First-principles data

KAgAl2F8 (space group Cmmm) / PET-MAD-S 1.6+D3(BJ) (machine-learned potential) (remark: without LO-TO splitting) / highest phonon wavenumber at q = 0 (without LO–TO splitting) 678 1/cm